FeSi-type ruthenium monosilicide (P2_13) | DFT-PBEsol | compression modulus 231 GPa
Ag6ZnSi (Pmm2) | DFT-PBE | compression modulus 92 GPa